DFT results

crystal	symmetry	system	method	result
Ba2Bi2O5	P2_1/c	+1.2% biaxial strain in the (001) plane	BLYP	mean electron effective mass 0.56 electron masses
B2 ScAg	Pm-3m	-	r2SCAN meta-GGA	density of states within about 0.2 eV of the Fermi level 0.709 states/eV per atom; mean Fermi velocity 5.291 10⁵ m/s